## Fd-3m NdPt2(100) on I41/a SrZnF4(001)
r²SCAN+rVV10 with HSE06 band edges results
remark: this method failed a lab check: a barrier's change between two metals on one substrate; 4f levels left out
n-type Schottky barrier height: 0.31 eV
p-type Schottky barrier height: 7.34 eV

## Sb in contact with O-terminated diamond(001)
r²SCAN with HSE06 band edges results
remark: this method failed its lab check
n-type Schottky barrier height: 2.67 eV
p-type Schottky barrier height: 2.63 eV

## orthorhombic TiGe₂(010) deposited on PbFCl-type BaHCl(001)
r²SCAN+rVV10 results
remark: this method failed a lab check: work of separation
separation work: 0.41 J/m²

## trigonal Te(101̄0) deposited on tetragonal AlInP₂(001) [zincblende (100)]
r²SCAN+rVV10 results
separation work: 0.81 J/m²
minimum interfacial distance: 2.51 Å
interface dipole potential step ΔV: 0.64 eV

## TiAl(101) coating on baddeleyite-type ZrO₂(001)
r²SCAN+rVV10 results
remark: this method failed a lab check: a work of adhesion's change between two substrates
ideal work of separation (W_sep): 2.05 J/m²
adhesion work (no more than twice the surface energy of the metal): 2.05 J/m²
equilibrium wetting angle θ_eq: 90 deg

## F-43m AlAs(110) on I-42d AgInS2(110), fit 2
r²SCAN+rVV10 with dielectric-dependent hybrid r²SCAN band edges results
remark: this method missed its lab check
valence band lineup (AlAs measured from AgInS₂): 0.33 eV
conduction band lineup (AlAs measured from AgInS₂): 0.81 eV

## PtSTe on PtS2
r²SCAN+rVV10 with HSE06 band edges results
conduction band lineup (PtSTe measured from PtS₂): 0.260 eV

## ScAu on diamond(110)
r²SCAN with HSE06 band edges results
remark: this method failed its lab check
n-type Schottky barrier height: 4.32 eV
p-type Schottky barrier height: 0.97 eV

## Ta(110) coating on NaCl(001)
r²SCAN+rVV10 results
remark: this method failed a lab check: a work of adhesion's change between two substrates
ideal work of separation (W_sep): 0.38 J/m²
adhesion work (no more than twice the surface energy of the metal): 0.38 J/m²
equilibrium wetting angle θ_eq: 150 deg

## amorphous B1O1.09N0.27 on monolayer MoSe2
dielectric-dependent PBE0 results
remark: a learned potential made the glass; this method failed its lab check
calculated insulator bandgap E_g: 8.369 eV

## F-43m BeS(100) on Pnnm OsSb2(101)
r²SCAN+rVV10 with HSE06 band edges results
valence band lineup (BeS measured from OsSb₂): -0.77 eV
conduction band lineup (BeS measured from OsSb₂): 2.42 eV

## InAs₀.₃₇₅P₀.₆₂₅/InP heterojunction grown on InP(001)
HSE06 + SOC results
conduction band lineup (InP measured from InAs₀.₃₇₅P₀.₆₂₅): 0.176 eV
valence band lineup (InAs₀.₃₇₅P₀.₆₂₅ measured from InP): 0.253 eV
calculated bandgap of InAs₀.₃₇₅P₀.₆₂₅: 0.956 eV
calculated bandgap of InP: 1.384 eV

## cubic ScSe(100) deposited on cubic GeTe(100)
r²SCAN+rVV10 results
remark: this method failed a lab check: work of separation
separation work: 0.66 J/m²

## largely disordered AgNi on amorphous ZrO2 with 7 O/nm² between them
r²SCAN with HSE06 band edges results
remark: a learned potential made the glass; doubtful
p-type Schottky barrier height: 2.245 eV

## cubic BaF₂(110) deposited on cubic HfO₂(110)
r²SCAN+rVV10 results
separation work: 1.09 J/m²
minimum interfacial distance: 2.12 Å
interface dipole potential step ΔV: -2.23 eV

## a-Hf₀.₅Mg₀.₅O₀.₉₁N₀.₃₉/4H-SiC insulator-semiconductor interface
r²SCAN with hybrid band edges results
remark: a learned potential made the glass
valence band lineup (4H-SiC measured from Hf₀.₅Mg₀.₅O₀.₉₁N₀.₃₉): 1.153 eV

## Zn0.4375Cd0.5625Se/Cd0.75Mg0.25S on InP(001)
HSE06 + SOC results
conduction band lineup (Cd₀.₇₅Mg₀.₂₅S measured from Zn₀.₄₃₇₅Cd₀.₅₆₂₅Se): 0.152 eV
valence band lineup (Zn₀.₄₃₇₅Cd₀.₅₆₂₅Se measured from Cd₀.₇₅Mg₀.₂₅S): 0.700 eV
calculated bandgap of Zn₀.₄₃₇₅Cd₀.₅₆₂₅Se: 1.684 eV
calculated bandgap of Cd₀.₇₅Mg₀.₂₅S: 2.536 eV

## oP₁₀-CrB₄(100) deposited on trigonal Nd₂O₂Se(011̄1)
r²SCAN+rVV10 results
minimum interfacial distance: 1.92 Å
interface dipole potential step ΔV: 0.53 eV

## antifluorite Ir₂P(100) deposited on tetragonal CoPt(001)
r²SCAN+rVV10 results
separation work: 6.18 J/m²
minimum interfacial distance: 2.56 Å
work function difference (Ir₂P minus CoPt): 0.70 eV

## Zn_Ga at the interface of Al(001) with As-terminated GaAs(001), 1.56×10¹⁴ atoms/cm²
HSE06 results
remark: an idealized interface; the same calculation in r2SCAN failed its lab check on Si and Ge
n-type Schottky barrier height: 1.22 eV
valence-band Schottky barrier: 0.13 eV

## tetragonal Ga₂AsP(100) [zincblende (110)] deposited on cubic BAs(110)
r²SCAN+rVV10 results
separation work: 1.33 J/m²
minimum interfacial distance: 1.98 Å
interface dipole potential step ΔV: -0.47 eV

## Pm-3m MgPd(100) on I41/a BaMoO4(001)
r²SCAN+rVV10 results
minimum interfacial distance: 2.03 Å
interface dipole potential step ΔV: 0.41 eV

## Fm-3m Li3Sb(111) on P63/mmc BN(0001)
r²SCAN+rVV10 results
separation work: 0.30 J/m²
minimum interfacial distance: 2.50 Å
interface dipole potential step ΔV: 0.74 eV

## Hf2Si on Ge(001)
r²SCAN with HSE06 band edges results
n-type Schottky barrier height: 0.38 eV
p-type Schottky barrier height: 0.27 eV